First-principles data

rutile niobium dioxide
functional: G0W0 from r²SCAN
G₀W₀ IMFP for 5 eV electrons: 0.6 nm

V₂SnC MAX phase, compare: mixture
functional: LDA
DFT-LDA atomic volume: 12.84 Å³/atom
LDA formation energy: -0.433 eV atom⁻¹
maximum local magnetic moment (LDA): 0.00 Bohr magnetons

Tb₂MnVO₈ (I4̄m2, no. 119)
functional: r²SCAN+rVV10
remark: 4f moments left out; the magnetic order is undecided
maximum local magnetic moment: 1.45 Bohr magnetons
magnetisation μ0M: 0.15 T
magnetic energy difference ΔE = E_other − EFM (lowest-energy other order): -3 meV per magnetic atom

InSbTe₃ (R3m, no. 160)
functional: r²SCAN+rVV10
modulus of rigidity: 6 GPa
tensile modulus: 16 GPa

CuCoO₂ delafossite
functional: QSGW
Eg^dir (QSGW): 3.18 eV

Ti₄TaB₄N₃ (P3̄m1, no. 164), (011̄3) surface
functional: PBEsol
specific surface energy: 2.31 J m⁻²

Ra₂AuAs (Fm3̄m, no. 225), temperature: 300
functional: r²SCAN+rVV10
lattice contribution to the thermal conductivity at 300 K, maximized over direction (Boltzmann equation, r2SCAN functional): 1.12 W m-1 K-1
κL (avg., isotopically pure, 300 K, r2SCAN-BTE): 1.12 W m-1 K-1
4-phonon to total scattering rate ratio for heat-carrying modes (phonon BTE, r2SCAN, 300 K): 22.4 %
cutoff MFP giving half of the total lattice thermal conductivity at 300 K by the BTE with the r2SCAN meta-GGA: 6.8 nm
r2SCAN phonon thermal conductivity in the a direction at 300 K from Boltzmann transport theory: 1.12 W m-1 K-1
κ_lat,b (300 K, BTE, r2SCAN): 1.12 W m-1 K-1

MnSn(BO3)2 (R-3)
functional: r²SCAN+U
K0: 153 GPa

Ta₃Cr₈Al (P3m1, no. 156)
functional: Ziman's formula (on r²SCAN's electron-phonon coupling, with PBEsol's spin-orbit correction)
phonon-limited TCR at 300 K (r2SCAN, including any SOC correction): 0.397 % per K

Ba3BiN (R-3m), temperature: 600, bands: hse06, carriers: holes, doping: 19
functional: derived from AMSET without the carriers' screening of phonons (r²SCAN's bands fitted to HSE06's, with spin-orbit coupling), and from the phonons' Boltzmann equation (r²SCAN+rVV10)
ZT_max (p-type, T = 600 K, κph scaled from 300 K): 0.5

AgInSiTe₄ (I4̄, no. 82), temperature: 300
functional: r2SCAN
lattice contribution to the thermal conductivity at 300 K, maximized over direction (Boltzmann equation, r2SCAN functional): 2.15 W m-1 K-1
κL (avg., isotopically pure, 300 K, r2SCAN-BTE): 2.12 W m-1 K-1
4-phonon to total scattering rate ratio for heat-carrying modes (phonon BTE, r2SCAN, 300 K): 10.8 %
cutoff MFP giving half of the total lattice thermal conductivity at 300 K by the BTE with the r2SCAN meta-GGA: 84.4 nm
r2SCAN phonon thermal conductivity in the a direction at 300 K from Boltzmann transport theory: 2.15 W m-1 K-1
κ_lat,b (300 K, BTE, r2SCAN): 2.15 W m-1 K-1

tantalum dioxide (C2/m, no. 12)
functional: r²SCAN+rVV10
heat of formation: -2.87 eV atom⁻¹

PtAu₂S₄ (Fmmm, no. 69)
functional: r²SCAN+rVV10
total magnetic moment per atom: 0.00 μ_B/atom

HoAlB₄ (Cmmm, no. 65)
functional: PBEsol
electrical resistivity of a square nanowire 8 nm wide at 300 K: 17.5 μΩ·cm

Mg₂CoH₆ (P4₂/mnm, no. 136)
functional: r2SCAN
average volume per atom: 8.4 Å³/atom

CsCdAuTe₂ (Cccm, no. 66)
functional: HSE06, on the structure from r²SCANh
high-frequency dielectric constant (HSE06): 5.46